compound	symmetry	case	functional	remark	result
monoclinic Sr₆AuN	#12	-	MS-PBEl	-	mean density of states in a window of roughly ±0.4 eV centred on E<sub>F</sub> 0.747 states/eV per atom
In3Al5P8	R3m	Ti substituting for Al (site 4 of 5), 1 in 20	r²SCAN+rVV10	-	energy of substitution 0.8 eV
tetragonal CaPd<sub>4</sub>Sn<sub>2</sub>	I4/mcm	(101) slab, 5.8 Å slab	optPBE-vdW	-	work function Φ 4.3 eV
monoclinic HfZrS<sub>2</sub>Se<sub>2</sub>	P2/m	point defect v<sub>Hf</sub><sup>0</sup> (next to 2 S and 4 Se), 24-atom cell, chemical potentials of the pure elements	DFT (LDA)	doubtful: it includes the strain energy of another functional's geometry	E<sub>form</sub> 7.2 eV
Ga2AlTe4	I-42m	-	DFT (r2SCAN)	doubtful: it relaxed to a cell whose proportions differ from the given one's by over 8%	mean density of states in a window of roughly ±0.4 eV centred on E<sub>F</sub> 0.320 states/eV per atom
tetragonal InAsO<sub>4</sub>	I4<sub>1</sub>/amd	point defect v<sub>In</sub><sup>0</sup>, simulation box of 36 atoms	DFT (PBEsol)	doubtful	total spin moment m<sub>s</sub> of the cell 2.997 Bohr magnetons
CsCdZn3As3	Pmm2	neutral As vacancy (next to 2 Cd and 2 Zn), 32-atom cell	DFT (PBEsol)	doubtful: the moment doesn't fit the electron count, so bands are partly filled on this k-mesh	total spin moment m<sub>s</sub> of the cell 0.696 Bohr magnetons; highest spin moment of any atom 0.088 Bohr magnetons
Co2FeSi	Fm-3m	In substituting for Fe, 1 in 8	DFT (r2SCAN)	-	a-axis lattice constant 5.636 Å; avg. dopant–NN distance (8 neighbors) 2.525 Å; volumetric strain based on volume per atom 1.950 %